We ran r2SCAN+rVV10 on ordered Mg0.5Cd0.5O [R-3m, rhombohedral] and found that its shear modulus is 80 GPa and its Young's modulus is 204 GPa. We ran r2SCAN+rVV10 on SnGe4Te4Se [R3m] and found that its shear modulus is 27 GPa and its Young's modulus is 65 GPa. We ran r²SCAN on SrZnB2O5 [C2, monoclinic] and found that its shear modulus is 31 GPa and its Young's modulus is 81 GPa. When Mn13Ga4Ge2Sb2O28 [C2/m, monoclinic] is calculated with r2SCAN+U, the shear modulus is 49 GPa and the Young's modulus is 130 GPa. We ran r2SCAN+rVV10 on In5P3Te3 [Pmm2, orthorhombic] and found that its shear modulus is 23 GPa and its Young's modulus is 60 GPa. When ScTiN2 [I4_1/amd, tetragonal] is calculated with r²SCAN, the shear modulus is 191 GPa and the Young's modulus is 457 GPa. We ran r2SCAN+rVV10 on CuPtSbS2 [Cmc21] and found that its shear modulus is 45 GPa and its Young's modulus is 118 GPa. We ran r²SCAN on Zr4FeZn3 [Im-3m] and found that its shear modulus is 45 GPa and its Young's modulus is 119 GPa. When YBiGeO5 [Pbca, orthorhombic] is calculated with r²SCAN, the shear modulus is 55 GPa and the Young's modulus is 142 GPa. We ran r2SCAN+U on layered LiCrO2 and found that its shear modulus is 87 GPa and its Young's modulus is 216 GPa. When Al2S3 [P-3m1, trigonal] is calculated with r2SCAN+rVV10, the shear modulus is 25 GPa and the Young's modulus is 63 GPa. We ran r²SCAN on Sc5Pt2Sb [I4/mcm, tetragonal] and found that its shear modulus is 24 GPa and its Young's modulus is 67 GPa.